InGaZnO4 in the amorphous state, Zn atom (neighbours O at 1.93, 1.99, 2.02 and 2.04 Å; H at 1.67 Å; nearest metal In at 2.95 Å; 1.67 Å from the defect) at interstitial H (charge 0; as H on metal; nearest metals Zn at 1.7 Å, In at 1.9 Å, Ga at 2.8 Å, Zn at 2.8 Å and In at 2.9 Å) by DFT-r2SCAN (remark: a learned potential made the glass; the structure isn't a minimum in HSE06; the isotropic part lacks core polarization; this form is never the stable one in HSE06) → isotropic ⁶⁷Zn hyperfine coupling constant -35.5 MHz, ⁶⁷Zn hyperfine principal value (smallest in magnitude) -16.5 MHz, intermediate-magnitude ⁶⁷Zn A-tensor principal component -38.0 MHz, largest-magnitude principal component of the zinc-67 hyperfine interaction -52.1 MHz
amorphous Ga-Zn oxide (Ga:Zn = 1:5), Zn atom (neighbours O at 1.88, 1.93 and 1.98 Å; H at 1.59 Å; nearest metal Ga at 2.97 Å; 1.59 Å from the defect) at interstitial H (charge 0; as H on metal; nearest metals Zn at 1.6 Å, Zn at 1.7 Å, Zn at 2.6 Å, Zn at 2.7 Å and Ga at 3.3 Å) by HSE06 on r2SCAN geometries (remark: a learned potential made the glass; the structure isn't a minimum in HSE06; the isotropic part lacks core polarization; this form is never the stable one in HSE06) → isotropic ⁶⁷Zn hyperfine coupling constant 4.1 MHz, ⁶⁷Zn hyperfine principal value (smallest in magnitude) -4.1 MHz, intermediate-magnitude ⁶⁷Zn A-tensor principal component -9.2 MHz, largest-magnitude principal component of the zinc-67 hyperfine interaction 25.7 MHz
amorphous Ga-Zn oxide (Ga:Zn = 1:2), Zn atom (neighbours O at 1.90, 1.91, 1.92 and 2.43 Å; nearest metal Ga at 2.96 Å; 4.39 Å from the defect) at an O vacancy (charge +1; the missing O was bonded to 3 Ga; nearest metals Ga at 1.6 Å, Ga at 1.9 Å, Ga at 2.4 Å, Zn at 3.5 Å and Zn at 3.7 Å) by HSE06 on r2SCAN geometries (remark: not checked against measurements; a learned potential made the glass; the isotropic part lacks core polarization; this form is never the stable one in HSE06) → isotropic ⁶⁷Zn hyperfine coupling constant 6.8 MHz, ⁶⁷Zn hyperfine principal value (smallest in magnitude) 6.2 MHz, intermediate-magnitude ⁶⁷Zn A-tensor principal component 6.5 MHz, largest-magnitude principal component of the zinc-67 hyperfine interaction 7.8 MHz
amorphous indium gallium zinc oxide with an atomic ratio of In:Ga:Zn = 1:3:6, Zn atom (neighbours O at 1.85, 1.90 and 1.99 Å; nearest metal Zn at 2.95 Å; 2.43 Å from the defect) at an O vacancy (charge +1; the missing O was bonded to 1 In, 1 Ga and 1 Zn; nearest metals In at 2.1 Å, Ga at 2.2 Å, Zn at 2.4 Å, Zn at 3.2 Å and Ga at 3.2 Å) by DFT-r2SCAN (remark: not checked against measurements; a learned potential made the glass; it may ionize in a larger cell; the isotropic part lacks core polarization; this form is never the stable one in HSE06) → isotropic ⁶⁷Zn hyperfine coupling constant 12.9 MHz, ⁶⁷Zn hyperfine principal value (smallest in magnitude) 10.2 MHz, intermediate-magnitude ⁶⁷Zn A-tensor principal component 12.0 MHz, largest-magnitude principal component of the zinc-67 hyperfine interaction 16.5 MHz
amorphous indium gallium zinc oxide with an atomic ratio of In:Ga:Zn = 1:1:2, Zn atom (neighbours O at 1.87, 1.90 and 1.93 Å; nearest metal Ga at 2.86 Å; 1.94 Å from the defect) at an O vacancy (charge +1; the missing O was bonded to 2 In and 2 Zn; nearest metals Zn at 1.9 Å, In at 2.0 Å, In at 2.5 Å, Zn at 3.0 Å and Ga at 3.4 Å) by HSE06 on r2SCAN geometries (remark: not checked against measurements; a learned potential made the glass; the isotropic part lacks core polarization; this form is never the stable one in HSE06) → isotropic ⁶⁷Zn hyperfine coupling constant 28.6 MHz, ⁶⁷Zn hyperfine principal value (smallest in magnitude) 22.2 MHz, intermediate-magnitude ⁶⁷Zn A-tensor principal component 23.6 MHz, largest-magnitude principal component of the zinc-67 hyperfine interaction 39.9 MHz